Computed values

Hf(OiPr)4 adsorbed on Si(100)-(2×1), with one Cl on each dimer atom, 0.42 intact molecules per nm² / RPBE-D3//r²SCAN+rVV10 (remark: not checked against measurements; counts from the monomer, though the vapour can be largely dimers) / adsorption energy (negative if bound): -0.71 eV
(1,5-cyclooctadiene)dimethylplatinum adsorbed on bare Cu(111), 1.14 intact molecules per nm² / r²SCAN+rVV10 (remark: this method missed its lab check) / adsorption energy (negative if bound): -1.12 eV
HCl adsorbed on chlorinated α-Al2O3(0001), with 5.1 terminal Cl and 5.1 bridging OH per nm², coverage 0.73 per nm², intact / rev-vdW-DF2//r²SCAN+rVV10 (remark: not checked against measurements) / adsorption energy (negative if bound): -0.17 eV
CH3 on the TiN(111) surface passivated by a complete layer of NH where the next N layer would be, 1.08 intact molecules per nm² / RPBE (remark: not checked against measurements; an idealized termination; at best metastable, as a reacted form is lower in r2SCAN+rVV10; a bond of the surface opens) / adsorption energy (negative if bound): -0.92 eV
C2H6(ads) on clean Ir(111), 0.98 intact molecules per nm² / r²SCAN+rVV10 (remark: this method missed its lab check) / adsorption energy (negative if bound): -0.35 eV
4-methylamino-3-penten-2-one adsorbed on α-cristobalite SiO2(101) with 4.9 single silanols per nm², 0.61 intact molecules per nm² / r²SCAN+rVV10 (remark: this method missed its lab check) / adsorption energy (negative if bound): -1.25 eV
SiMe2(NMe2)2 adsorbed on fluorinated monoclinic HfO2(-111), with 18.3 F per nm², 0.76 intact molecules per nm² / r²SCAN+rVV10 (remark: not checked against measurements; the surface is metastable, as it has a lower form; a bond of the surface opens) / adsorption energy (negative if bound): -1.82 eV
N2 adsorbed on bare GaN(10-10), coverage 1.01 per nm², intact / rev-vdW-DF2//r²SCAN+rVV10 (remark: not checked against measurements) / adsorption energy (negative if bound): -0.20 eV
SiH3N(CH3)2 adsorbed on Co/Si-terminated CoSi(100) / rev-vdW-DF2 (remark: this method missed its lab check; some starts fell apart, so it may be short-lived) / adsorption energy (negative if bound): -2.05 eV / formation energy (against CH4(g), NH3(g), SiH4(g) and H2(g)): -0.43 eV
BuSH adsorbed on Mo(110), with half a layer of O in threefold hollows (2×1), 0.89 intact molecules per nm² / r²SCAN+rVV10 (remark: not checked against measurements; at best metastable, as a reacted form is lower in r2SCAN+rVV10) / adsorption energy (negative if bound): -1.45 eV
MoCl5 on Co(0001) with every fcc hollow filled by H, 1.19 intact molecules per nm² / rev-vdW-DF2 (remark: not checked against measurements; partly dissociated, with a bond stretched by over 18%) / adsorption energy (negative if bound): -0.43 eV
aniline adsorbed on fluorinated wurtzite ZnO(10-10), with 11.9 F per nm², 0.75 intact molecules per nm² / r²SCAN+rVV10 (remark: not checked against measurements; the surface is metastable, as it has a lower form; a bond of the surface opens) / adsorption energy (negative if bound): -1.33 eV
OH(ads) on clean Pt(111), 0.94 intact molecules per nm² / RPA@PBEsol//r²SCAN+rVV10 / adsorption energy (negative if bound): -1.96 eV
Cl(ads) on RuAl(100) (Al termination, O precoverage 20.5 nm⁻²), 1.07 nm² of surface per periodic cell / optB88-vdW//rev-vdW-DF2 (remark: the same calculation in rev-vdW-DF2 missed its lab check on clean surfaces; the surface itself rearranges; the layer rearranges into a lower form than its reference; may include a further rebuilding of the surface) / adsorption energy (negative if bound): -3.47 eV / change in adsorption energy from the clean surface (positive if weaker): 0.77 eV
H2(ads) on the mixed Si–Ti termination of C54-TiSi2(131) (unit cell edges a < b < c) / optB88-vdW//rev-vdW-DF2 (remark: the same calculation in rev-vdW-DF2 missed its lab check) / adsorption energy (negative if bound): -0.38 eV
AlMeCl2 adsorbed on β-Si3N4(0001) with 6.0 NH2 and 6.0 NH per nm², 0.67 intact molecules per nm² / r²SCAN+rVV10 (remark: not checked against measurements; counts from the monomer, though the vapour can be largely dimers) / adsorption energy (negative if bound): -2.08 eV
MoO2Cl2 on clean Si0.5Ge0.5(100), p(2×2) reconstruction with asymmetric (buckled) dimers, 0.82 intact molecules per nm² / ωB97M-V//r²SCAN+rVV10 (remark: the same calculation in r2SCAN+rVV10 missed its lab check; one random arrangement of the alloy; at best metastable, as a reacted form is lower in r2SCAN+rVV10) / adsorption energy (negative if bound): -2.31 eV
CH3CH2CH3 adsorbed on θ-CuAl2(001) with Al termination / rev-vdW-DF2 (remark: this method missed its lab check) / adsorption energy (negative if bound): -0.28 eV / formation energy (against CH4(g) and H2(g)): 1.05 eV
adsorbed SiF2 on clean NiAl(110), 1.08 intact molecules per nm² / r²SCAN+rVV10 (remark: this method missed its lab check) / adsorption energy (negative if bound): -2.54 eV
Ti(NMe2)4 adsorbed on 4H-SiC(0001), with one OH on each top Si atom, 1.02 intact molecules per nm² / RPBE-D3//r²SCAN+rVV10 (remark: not checked against measurements; an idealized termination) / adsorption energy (negative if bound): -0.70 eV
NH2 on a suspended single layer of MoS2, 0.72 intact molecules per nm² / RPBE-D3//r²SCAN+rVV10 (remark: not checked against measurements) / adsorption energy (negative if bound): -0.19 eV
Me2NH on bare W(110), 0.88 intact molecules per nm² / RPA@PBEsol//r²SCAN+rVV10 (remark: not checked against measurements) / adsorption energy (negative if bound): -1.36 eV
atomic N adsorbed on Ru(0001), with a quarter layer of O in hcp hollows (2×2), coverage 0.99 per nm² / r²SCAN+rVV10 (remark: not checked against measurements) / adsorption energy (negative if bound): -5.31 eV / adsorption energy (against half a free N2 molecule): -0.52 eV
Al(C2H5)Br2 adsorbate on γ-phase TiAl(110) with Al termination / optB88-vdW//rev-vdW-DF2 (remark: the same calculation in rev-vdW-DF2 missed its lab check) / adsorption energy (negative if bound): -1.88 eV / formation energy (against Al(s), HBr(g), CH4(g) and H2(g)): -2.87 eV